DFT results

Task: estimate the optB88-vdW//r²SCAN+rVV10 result for the reaction Si(OH)(OtBu)3 → Si(OH)(OtBu)2* + OtBu* (Si(OH)(OtBu)3 = tris(tert-butoxy)(hydroxy)silane) at a full inhibitor layer of (dimethylamino)trimethylsilane (bound by SiMe3(NMe2) → SiC5H14N* + ½ H2; 2.0 per nm²), less one molecule per cell, on bare W(110) (1.48 nm² cell) (remark: not checked against measurements).
Answer: reaction energy (from the separated reactants to the adsorbed products) -0.24 eV

Q: What does rev-vdW-DF2//r²SCAN+rVV10 give for the reaction [C4H10O3P]* + Mo(CO)6 → [C4H10O3P]Mo(CO)5* + CO at a full inhibitor layer of butylphosphonic acid (bound by BuPO3H2 → PC4H10O3* + ½ H2; 5.6 per nm²) on clean TiN (100) facet (1.78 nm² cell) (remark: not checked against measurements; from a constrained structure, not a true saddle)?
A: The transition-state energy (relative to the separated reactants) is 7.41 eV and the activation barrier (from the adsorbed state) is 7.64 eV.

Q: What does r²SCAN+rVV10 give for the reaction O-H* + Ir(MeCp)(chd) → O-Ir(chd)* + MeCpH (Ir(MeCp)(chd) = (1,3-cyclohexadiene)(methylcyclopentadienyl)iridium) on methylated amorphous SiO₂ as a model for SiOCH, with 2.8 Si–CH₃ nm⁻² and 1.4 OH nm⁻² (1.45 nm² cell) (remark: one patch of a glass that a learned potential made; the slab may have a lower form)?
A: The length of the new Ir-O bond in the product is 1.92 Å.

Q: What does transition-state theory on r²SCAN+rVV10 give for the reaction [C4H9S]* + MoCl5 → Cl* + [C4H9S]MoCl4 at a full inhibitor layer of butanethiol (bound by BuSH + NH2* → C4H9S* + NH3; 3.4 per nm²), less one molecule per cell, on NH₂/H-terminated Si(100)-(2×1) (one of each per dimer, all NH₂ on the same side of the dimer row) (1.18 nm² cell, gas at 10 Pa) (remark: not checked against measurements; an unconfirmed saddle; with estimated vibrations)?
A: The log10 of the prefactor of the reaction from the adsorbed state in s⁻¹ (400 °C) is 13.2 and the log10 of the rate constant of the reaction from the adsorbed state in s⁻¹ (400 °C) is 4.7.